Within DFT-r2SCAN, the (110) surface of RuRhAl2 in P4/mmm (8.4 Å film) is found to have a specific surface energy of 2.38 J m⁻².
The (11-20) surface of Pb2SSe in R-3m (6.4 Å film) was studied in DFT (LDA) (remark: doubtful: it includes the strain energy of another functional's geometry), where its specific surface energy equals 0.79 J m⁻².
tetragonal PtS(101) (12.1 Å film) was studied in DFT-PBEsol, where its specific surface energy equals 0.91 J m⁻².
The (11-20) surface of HgZnSSe in P3m1 (8.1 Å film) was studied in DFT-PBEsol, where its specific surface energy equals 0.21 J m⁻².
The (10-10) facet of zincite (ZnO) (5.7 Å film) was studied in MACE-MPA-0 (machine-learned potential), where its specific surface energy equals 0.81 J m⁻².
Ga2PSb(11-20) in P3m1 (4.1 Å film) was studied in DFT-PBEsol, where its specific surface energy equals 0.44 J m⁻².
PtPdSi2(100) in Pmn21 (3.6 Å film) was studied in DFT-PBE (remark: doubtful: it includes the strain energy of another functional's geometry), where its specific surface energy equals 1.16 J m⁻².
Ga2NP(11-20) in P3m1 (7.0 Å film) was studied in DFT-r2SCAN (remark: doubtful: it includes the strain energy of another functional's geometry), where its specific surface energy equals 0.46 J m⁻².